DFT results

r2SCAN+U predicts that Ni$_3$TeO$_8$ in P2, No. 3 has a root-mean-square displacement of oxygen atoms along a at 298 K of 0.077 angstrom, a root-mean-square displacement of oxygen atoms along b at 298 K of 0.072 angstrom and an O c-axis RMS displacement at 298 K of 0.070 angstrom.

DFT (r2SCAN) predicts that Cu2SnS3 in Cc has a root-mean-square displacement of copper atoms along a at 298 K of 0.129 angstrom, a root-mean-square displacement of copper atoms along b at 298 K of 0.128 angstrom, a Cu c-axis RMS displacement at 298 K of 0.127 angstrom, a root-mean-square displacement of tin atoms along a at 298 K of 0.095 angstrom, a root-mean-square displacement of tin atoms along b at 298 K of 0.096 angstrom and a Sn c-axis RMS displacement at 298 K of 0.098 angstrom.

r2SCAN+rVV10 predicts that TlSbO$_2$ in C2/c, No. 15 has a root-mean-square displacement of thallium atoms along a at 298 K of 0.130 angstrom, a root-mean-square displacement of thallium atoms along b at 298 K of 0.135 angstrom, a Tl c-axis RMS displacement at 298 K of 0.134 angstrom, a root-mean-square displacement of antimony atoms along a at 298 K of 0.114 angstrom, a root-mean-square displacement of antimony atoms along b at 298 K of 0.123 angstrom and a Sb c-axis RMS displacement at 298 K of 0.092 angstrom.

r2SCAN+rVV10 predicts that CdGaSbTe in R3m, No. 160 has a Te c-axis RMS displacement at 298 K of 0.118 angstrom and an rms thermal displacement of Te atoms normal to the c axis at 298 K of 0.137 angstrom.

DFT (r2SCAN) gives Ba1 Ir1 O6 Ti1 in P312, No. 149 a Ba c-axis RMS displacement at 298 K of 0.081 angstrom, an rms thermal displacement of Ba atoms normal to the c axis at 298 K of 0.112 angstrom, a Ti c-axis RMS displacement at 298 K of 0.119 angstrom, an rms thermal displacement of Ti atoms normal to the c axis at 298 K of 0.079 angstrom, an Ir c-axis RMS displacement at 298 K of 0.090 angstrom and an rms thermal displacement of Ir atoms normal to the c axis at 298 K of 0.070 angstrom.

r2SCAN+rVV10 gives Sr$_2$GaSbSe$_5$ in Cmc2$_1$, No. 36 a root-mean-square displacement of strontium atoms along a at 298 K of 0.094 angstrom, a root-mean-square displacement of strontium atoms along b at 298 K of 0.128 angstrom, a Sr c-axis RMS displacement at 298 K of 0.122 angstrom, a root-mean-square displacement of gallium atoms along a at 298 K of 0.097 angstrom, a root-mean-square displacement of gallium atoms along b at 298 K of 0.106 angstrom and a Ga c-axis RMS displacement at 298 K of 0.110 angstrom.

DFT (r2SCAN) predicts that sodium hydrogen phosphoramidate in P6$_3$, No. 173 has a Na c-axis RMS displacement at 298 K of 0.107 angstrom, an rms thermal displacement of Na atoms normal to the c axis at 298 K of 0.115 angstrom, a P c-axis RMS displacement at 298 K of 0.095 angstrom, an rms thermal displacement of P atoms normal to the c axis at 298 K of 0.079 angstrom, an O c-axis RMS displacement at 298 K of 0.118 angstrom and an rms thermal displacement of O atoms normal to the c axis at 298 K of 0.101 angstrom.

DFT (r2SCAN) predicts that ZnBeSe$_2$ in Cm, No. 8 has a root-mean-square displacement of zinc atoms along a at 298 K of 0.103 angstrom, a root-mean-square displacement of zinc atoms along b at 298 K of 0.103 angstrom, a Zn c-axis RMS displacement at 298 K of 0.100 angstrom, a root-mean-square displacement of beryllium atoms along a at 298 K of 0.097 angstrom, a root-mean-square displacement of beryllium atoms along b at 298 K of 0.101 angstrom and a Be c-axis RMS displacement at 298 K of 0.099 angstrom.

DFT (r2SCAN) predicts that Cr2VS4 in Cm has a root-mean-square displacement of chromium atoms along a at 298 K of 0.073 angstrom, a root-mean-square displacement of chromium atoms along b at 298 K of 0.074 angstrom, a Cr c-axis RMS displacement at 298 K of 0.073 angstrom, a root-mean-square displacement of vanadium atoms along a at 298 K of 0.077 angstrom, a root-mean-square displacement of vanadium atoms along b at 298 K of 0.079 angstrom and a V c-axis RMS displacement at 298 K of 0.073 angstrom.

DFT (r2SCAN) predicts that CdGa$_4$As$_4$Se in R3m, No. 160 has a Se c-axis RMS displacement at 298 K of 0.095 angstrom and an rms thermal displacement of Se atoms normal to the c axis at 298 K of 0.122 angstrom.

DFT (r2SCAN) predicts that BaPtRuO$_6$ in P312, No. 149 has an O c-axis RMS displacement at 298 K of 0.111 angstrom and an rms thermal displacement of O atoms normal to the c axis at 298 K of 0.100 angstrom.

DFT (r2SCAN) predicts that PdIr$_2$F$_9$ in P321, No. 150 has a Pd c-axis RMS displacement at 298 K of 0.096 angstrom, an rms thermal displacement of Pd atoms normal to the c axis at 298 K of 0.105 angstrom, an Ir c-axis RMS displacement at 298 K of 0.074 angstrom, an rms thermal displacement of Ir atoms normal to the c axis at 298 K of 0.085 angstrom, a F c-axis RMS displacement at 298 K of 0.131 angstrom and an rms thermal displacement of F atoms normal to the c axis at 298 K of 0.124 angstrom.